{"compound": "CuAu-ordered GaSb0.5As0.5", "system": "(1 1 2) slab", "method": "r2SCAN+rVV10", "surface energy γ [J/m²]": 0.71}
{"compound": "Ag3BiSe3", "space_group": "R3c", "system": "(10-11) slab", "method": "r2SCAN+rVV10", "surface energy γ [J/m²]": 0.44}
{"compound": "ErFeIr", "space_group": "Imma", "system": "(2 1 1) slab", "method": "DFT (r2SCAN)", "surface energy γ [J/m²]": 1.96}
{"compound": "Ti2TaPt5", "space_group": "Ibam", "system": "(0 3 1) slab", "method": "DFT (r2SCAN)", "surface energy γ [J/m²]": 2.13}
{"compound": "Hf2NiAl3", "space_group": "P63/mmc", "system": "(11-21) surface", "method": "DFT (r2SCAN)", "surface energy γ [J/m²]": 2.03}
{"compound": "CuHg8Cd3Te12", "space_group": "P1", "system": "(1 0 1) slab", "method": "r2SCAN+rVV10", "surface energy γ [J/m²]": 0.33}
{"compound": "Cs12BiHg12Sb11Se36", "space_group": "Cm", "system": "(1 1 -1) slab", "method": "DFT (r2SCAN)", "surface energy γ [J/m²]": 0.14}
{"compound": "Fe13Ge2", "space_group": "P-1", "system": "(1 1 0) slab", "method": "DFT (r2SCAN)", "surface energy γ [J/m²]": 2.12}
{"compound": "ordered AgGaSe1.5S0.5", "space_group": "C2", "system": "(1 1 -1) slab", "method": "r2SCAN+rVV10", "surface energy γ [J/m²]": 0.52}
{"compound": "SrAu3In3", "space_group": "Pmmn", "system": "(121) surface", "method": "DFT (r2SCAN)", "surface energy γ [J/m²]": 0.68}
{"compound": "Co5Ga6", "space_group": "Immm", "system": "(100) surface, no spin", "method": "DFT (PBEsol)", "surface energy γ [J/m²]": 1.70}
{"compound": "Ca7GeRu16O48", "space_group": "P31m", "system": "(0001) surface", "method": "DFT (r2SCAN)", "remark": "may be polar", "surface energy γ [J/m²]": 0.85}
{"compound": "Hf2ZrFe9", "space_group": "R-3m", "system": "(11-26) surface", "method": "DFT (r2SCAN)", "surface energy γ [J/m²]": 2.48}
{"compound": "CaPb16Zn3Ti4Nb8O48", "space_group": "Cm", "system": "(0 1 0) slab", "method": "DFT (r2SCAN)", "remark": "perhaps lowered by a distortion", "surface energy γ [J/m²]": 0.74}
{"compound": "Rb2UO4 (rubidium uranate)", "space_group": "I4/mmm", "system": "(0 0 1) slab", "method": "r2SCAN+rVV10", "surface energy γ [J/m²]": 0.26}
{"compound": "Gd2Os", "space_group": "P21/m", "system": "(2 0 -1) slab", "method": "r2SCAN+rVV10", "surface energy γ [J/m²]": 1.26}
{"compound": "Ba16Zr12Ti3GeO48", "space_group": "Fm-3m", "system": "(1 1 0) slab", "method": "DFT (r2SCAN)", "surface energy γ [J/m²]": 1.14}
{"compound": "ThCr2Si2-type YIr2Si2", "system": "(0 0 1) slab", "method": "DFT (r2SCAN)", "surface energy γ [J/m²]": 1.69}
{"compound": "Ba3Ru2IrO9", "space_group": "R-3m", "system": "(10-11) surface", "method": "DFT (r2SCAN)", "surface energy γ [J/m²]": 0.84}
{"compound": "Sr2NbO4", "space_group": "I4/mmm", "system": "(0 0 1) slab", "method": "DFT (r2SCAN)", "surface energy γ [J/m²]": 0.85}
{"compound": "Nb6InBi", "space_group": "Pm-3", "system": "(3 1 2) slab", "method": "DFT (r2SCAN)", "surface energy γ [J/m²]": 1.93}
{"compound": "GdPdZn", "space_group": "P-62m", "system": "(11-21) slab", "method": "DFT (r2SCAN)", "surface energy γ [J/m²]": 1.13}
{"compound": "Co2AlO4", "space_group": "Imma", "system": "(1 1 0) slab", "method": "DFT (r2SCAN)", "remark": "may be polar", "surface energy γ [J/m²]": 1.73}
{"compound": "ordered Mg0.25Cd0.25Zn0.5S", "space_group": "I-42m", "system": "(1 0 2) slab", "method": "DFT (r2SCAN)", "surface energy γ [J/m²]": 0.54}
{"compound": "Ca15CdGe16O48", "space_group": "Cm", "system": "(11-1) surface", "method": "DFT (r2SCAN)", "surface energy γ [J/m²]": 1.29}
{"compound": "BaCo2P2", "space_group": "I4/mmm", "system": "(1 0 5) slab", "method": "DFT (r2SCAN)", "surface energy γ [J/m²]": 0.97}
{"compound": "Pb5Bi4", "space_group": "C2/m", "system": "(31-1) surface", "method": "r2SCAN+rVV10", "surface energy γ [J/m²]": 0.44}
{"compound": "Ca3Ag2Al7", "space_group": "R-3m", "system": "(11-26) slab", "method": "DFT (r2SCAN)", "surface energy γ [J/m²]": 1.02}
{"compound": "Mg2Ag5Ga3", "space_group": "C2/c", "system": "(101) surface", "method": "DFT (r2SCAN)", "surface energy γ [J/m²]": 0.85}
{"compound": "K4Nb2O7", "space_group": "C2/m", "system": "(0 0 1) slab", "method": "DFT (r2SCAN)", "surface energy γ [J/m²]": 0.33}
{"compound": "ScV3O9", "space_group": "P21/m", "system": "(1 0 -1) slab", "method": "DFT (r2SCAN)", "surface energy γ [J/m²]": 0.45}
{"compound": "MgCrO4 (magnesium chromate)", "space_group": "C2/m", "system": "(0 0 1) slab, spin polarization neglected", "method": "DFT (r2SCAN)", "surface energy γ [J/m²]": 0.45}